According to r²SCAN, Al23Ni6La4 (space group C2/m) has a formation energy from the elements of -0.51 eV/atom.